DFT results

Mo substituting for Co at the coincidence interface of Si-terminated CoSi2(111) with Ta-terminated WC-type TaN(0001), one solute atom per 0.86 nm², matched at 7:12 surface cells, rotated by 10.9°, TaN strained by -2.2% and -2.2% by r²SCAN (remark: not checked against measurements; an idealized interface, with no sites tried inside the TaN; the conductor would break within itself first) → free-surface segregation energy from its most stable form, off the lattice sites beside an empty Co site, in bulk CoSi2 (negative if bound) (solute on the CoSi2 fracture surface) -0.77 eV